{"compound": "cubic HfGe", "space_group": "Fm-3m", "method": "GGA-PBEsol", "mean atomic volume [Å^3/atom]": 19.3}